Calculated properties

pristine (0001) facet of Co, ordered monolayer of the carboxylic acid C12H24O2 (R-COOH → RCOO* + ½ H2, R = undecyl), 2-molecule cell, 5.44 molecules/nm²
functional: BEEF-vdW on rev-vdW-DF2 geometries
remark: not checked against measurements
ΔE_rxn per molecule (vs uncoated surface + gas, negative if favourable): -1.31 eV
Φ_bare: 5.14 eV

pristine ruthenium (0001) substrate, C atom (in C4H10AlO; bonded to 3 H and C; one of 2 alike) of reacted AlMe2(OiPr) (split into C4H10AlO (on Ru) and CH3 (on Ru)), adsorbed at a surface density of 0.99 × 10¹⁴ per cm²
functional: r2SCAN+rVV10
remark: other products may be lower
d_C-H: 1.09 Å
C–C bond length: 1.51 Å
height along the surface normal, measured from the adsorbate-free slab's topmost heavy atom: 4.1 Å

layered hexagonal (held flat) GaN with Sc on 33.3% of the cation sites, clamped to the wurtzite phase's (0001) plane at +1% biaxial strain, one quasi-random Ga32Sc16N48 cell
functional: r2SCAN+rVV10
remark: not checked against measurements
ΔE vs. wurtzite film: 265.7 meV per formula unit

CH3CHCH_ad → CH3CCH_ad + H_ad on RhSi(011) (MnP-type, Si-terminated, axes b < a < c)
functional: harmonic transition-state theory on RPBE//rev-vdW-DF2
200 °C forward rate constant, log10(k/s⁻¹): -0.5
300 °C forward rate constant, log10(k/s⁻¹): 1.7
400 °C forward rate constant, log10(k/s⁻¹): 3.3
log10 of the site-normalized backward rate constant in s⁻¹ at unit coverages, 300 °C: 6.1

amorphous Si3N4 with surface densities of 4.3 NH2 and 4.3 NH per nm², (cyclopentadienyl)trimethoxohafnium adsorbed on a full inhibitor layer of acetic acid (bound by AcOH + NH2* → C2H3O2* + NH3; 4.3 per nm²), less one molecule per cell,, supercell area of 1.16 nm²
functional: rev-vdW-DF2//r2SCAN+rVV10
remark: not checked against measurements; one patch of a glass that a learned potential made; the slab has a lower form
energy of molecular adsorption, with negative values meaning bound: -0.86 eV

lanthanum-doped Al0.75Sc0.25N, hexagonal BN-like polymorph with planarity enforced, 16.7% cation-site doping, +3% biaxial strain relative to the wurtzite phase's (0001) plane, one Al28Sc12La8N48 SQS cell
functional: HSE06 on r2SCAN+rVV10 geometries
remark: this method missed its lab check
calculated E_gap (counting any defect levels): 2.2 eV

Si vacancy near the interface of SiO2 on 4H-SiC(11-20), in 4H-SiC, 3.8 Å from interface 2, site coordinated by 4 C
functional: TASK
remark: one site in one model; the defect moves or rebonds away from this site; the same calculation in HSE06 missed its lab check
defect effective U parameter centered on charge state +1: 0.84 eV
defect effective U parameter centered on charge state 0: -0.95 eV
defect effective U parameter centered on charge state -1: 0.96 eV

H interstitial in amorphous InGaZnO4, 168-atom model no. 8, E_F = E_CBM, chemical potential from ½H2
functional: DFT-HSE06
remark: a learned potential made the glass; not checked against measurements
formation energy at the most stable site in charge state +1: -1.03 eV
formation energy at the energetically preferred site for net charge -1, taking only the hydride form for the -1 state: 0.80 eV
formation energy E_f at the most favorable site for OH with two neighboring trapped electrons at charge -1: 0.27 eV